{"compound": "gaseous Si(iPr)3⁺", "system": "singlet, cation of: triisopropylsilicon", "method": "ωB97X-D3(BJ)", "distance from the Si centre to the nearest ligand C atom [angstrom]": 1.813, "longest centre–ligand distance r_max(Si–C) [angstrom]": 1.844, "smallest ∠(C–Si–C) [degrees]": 119, "max. bond angle C-Si-C [degrees]": 121}
{"compound": "amorphous 1:1:4 indium-gallium-zinc oxide", "system": "O atom (of a hydroxyl; neighbours Ga at 1.99 Å (which has 5 O), Zn at 2.01 Å (4 O), Zn at 2.18 Å (5 O); H at 0.979 Å; 0.98 Å from the defect) at interstitial H (charge +1; as a hydroxyl; nearest metals Zn at 2.4 Å, Ga at 2.5 Å, Zn at 2.7 Å, Zn at 2.7 Å and Zn at 2.7 Å), 1 eV broadening, energy scale calibrated to ZnO's measured peak", "method": "LAK with a full core hole on r2SCAN geometries", "remark": "not checked against measurements; a learned potential made the glass; includes a lasting rearrangement of the glass", "peak absorption cross section at the oxygen K edge (1st peak out of 2) [Mb]": 1.11, "σ_abs at O K-edge peak 2 of 2 [Mb]": 1.22}